Calculated properties

H elimination from AlH3(N(CH3)3)* on Ru(0001) precovered by 11.8 F/nm², yielding AlH2(N(CH3)3)* + H*, 1.02 nm² cell by rev-vdW-DF2 (remark: the saddle has no imaginary mode on a rigid slab; the saddle is mainly another motion than the bond's breaking) → TS Al···H distance (bond cleavage) 1.81 Å, net Bader charge on the adsorbate in the activated complex 1.18 e, zero-point energy correction to the forward activation energy 0.00 eV
H loss from AlH(CH3)2* to give Al(CH3)2* and H* on the Al-terminated (110) facet of Al3Ti already carrying 15.0 F adatoms per nm², 1.4 nm² cell by rev-vdW-DF2 (remark: the layer has a lower arrangement that the search missed; the saddle has no imaginary mode on a rigid slab; the surface itself rearranges; may include a further rebuilding of the surface) → TS Al···H distance (bond cleavage) 2.32 Å, net Bader charge on the adsorbate in the activated complex 0.18 e, zero-point energy correction to the forward activation energy -0.04 eV